Simulation summary

Task: estimate the r2SCAN+rVV10 with HSE06 band edges result for monolayer SnSe2 on 1T-TaS2 (remark: this method failed a lab check: a barrier's change between two contacts, against spectra).
Answer: electron barrier 0.289 eV and hole barrier 1.15 eV

Task: estimate the r2SCAN+rVV10 result for orthorhombic Cr3C2(001) on rock-salt NbN(100).
Answer: work of separation 3.20 J/m², shortest distance across 2.06 Å and contact potential 1.65 eV

Task: estimate the r²SCAN result for a Re3W/Al2O3 stack (remark: a learned potential made the glass; this method failed a lab check: effective work function on HfO₂).
Answer: effective work function 4.15 eV

Task: estimate the r2SCAN+rVV10 result for anti-rutile dititanium nitride.
Answer: work of adhesion to Cu(111) by r2SCAN+rVV10 2.88 J/m², energy of the interface with Cu(111) by r2SCAN+rVV10 2.27 J/m² and wetting ratio with Cu(111) by r2SCAN+rVV10 0.77

Q: What does r2SCAN+rVV10 give for CuAu-I-type MnPt(110) on hexagonal TlInS2(10-10)?
A: The shortest distance across is 2.39 Å and the interface dipole is -0.510 eV.

Task: estimate the r2SCAN+rVV10 with HSE06 band edges result for P63/mmc Hf2S(0001) on R-3m KHoS2(0001), fit 3 (remark: this method failed a lab check: a barrier's change between two metals on one substrate; 4f levels left out).
Answer: electron barrier 2.92 eV and hole barrier 0.262 eV

Q: What does r2SCAN+rVV10 give for P213 ZrOS(100) on Fm-3m NiO(100)?
A: The work of separation is 1.77 J/m², the shortest distance across is 2.06 Å and the interface dipole is 0.372 eV.

Task: estimate the r2SCAN+rVV10 result for face-centered cubic Pt(111) on tetragonal Cr5B3(112), lattice match 3.
Answer: work of separation 5.42 J/m², shortest distance across 2.09 Å and contact potential 0.798 eV

Task: estimate the dielectric-dependent PBE0 result for amorphous Si0.5Zr0.5O1.45N0.36 on 4H-SiC (remark: a learned potential made the glass).
Answer: computed insulator gap 5.76 eV

Task: estimate the r2SCAN+rVV10 result for hexagonal Re(10-10) on M-LiTa3O8(010) (remark: this method failed a lab check: work of separation).
Answer: work of separation 1.70 J/m²

Task: estimate the r2SCAN+rVV10 result for 3C-Ag(100) on C-type Lu2Si2O7(010), lattice match 2 (remark: this method failed a lab check: work of separation).
Answer: work of separation 0.854 J/m²

Q: What does r2SCAN+rVV10 give for monolayer GaSe on Td-WTe2?
A: The unrelaxed work of separation is 0.228 J/m², the spacing is 3.55 Å, the work function of the contact is 4.43 eV and the change of vacuum level on adding the sheet is 0.0120 eV.

Task: estimate the r2SCAN+rVV10 result for wurtzite-stannite Cu2MgSiS4(010) on orthorhombic Cd2GeAs4(100).
Answer: work of separation 0.603 J/m², shortest distance across 2.37 Å and interface dipole 0.0857 eV

Q: What does r2SCAN+rVV10 give for monoclinic BaB2S4 in Cc?
A: The net magnetic moment is 0.0 μB per atom.

Q: What does a dielectric-dependent hybrid + spin-orbit coupling give for the β-Ga0.5Al1.5O3–β-Al0.75In0.5Ga0.75O3 heterointerface, pseudomorphic on β-Al0.5Ga1.5O3(010)?
A: The electron barrier from the first layer into the second is -1.63 eV, the computed first layer's gap is 6.78 eV and the computed second layer's gap is 4.94 eV.

Task: estimate the r²SCAN result for MgPt on amorphous SiO2 (remark: a learned potential made the glass).
Answer: effective work function 3.42 eV, work function of the parted electrode 3.46 eV and unrelaxed work of separation 1.11 J/m²

Q: What does r2SCAN+rVV10 give for hexagonal NbB2(10-11) on hexagonal WC(10-10)?
A: The work of separation is 3.81 J/m², the shortest distance across is 1.60 Å and the contact potential is -1.02 eV.

Q: What does a dielectric-dependent hybrid + spin-orbit coupling give for β-In0.25Ga1.75O3/β-Al0.75In0.25GaO3 on β-Ga2O3(−201) (remark: this method failed a lab check: barrier for holes)?
A: The hole barrier from the first layer into the second is 0.0965 eV.

Q: What does r2SCAN+rVV10 with HSE06 band edges give for monoclinic Ga4GeO8(001) on trigonal Ho2O2Se(01-11) (remark: 4f levels left out)?
A: The valence offset (film less substrate) is -3.29 eV and the conduction offset (film less substrate) is -2.01 eV.

Q: What does r2SCAN+rVV10 give for cubic RbF(100) on ReO3-type ScF3(100)?
A: The work of separation is 0.872 J/m², the shortest distance across is 1.94 Å and the interface dipole is -2.13 eV.

Task: estimate the HSE06 + spin-orbit coupling result for the ZnSe–Zn0.4375Mg0.5625S0.6875Te0.3125 heterointerface, pseudomorphic on Zn0.25Mg0.75S(110).
Answer: electron barrier from the first layer into the second 0.207 eV, hole barrier from the first layer into the second -0.122 eV, computed first layer's gap 2.34 eV and computed second layer's gap 2.43 eV

Q: What does r2SCAN+rVV10 with HSE06 band edges give for trigonal BaSb2O6(10-11) on anosovite-type Ta3N5(001)?
A: The valence offset (film less substrate) is -2.57 eV and the conduction offset (film less substrate) is 0.0630 eV.

Task: estimate the r²SCAN result for a Co3Ta/Al2O3 stack (remark: a learned potential made the glass; this method failed a lab check: effective work function on HfO₂).
Answer: effective work function 4.14 eV

Task: estimate the r2SCAN+rVV10 result for ε-Cu15Si4(100) on α-V3S(110).
Answer: work of separation 2.79 J/m², shortest distance across 2.34 Å and contact potential 1.16 eV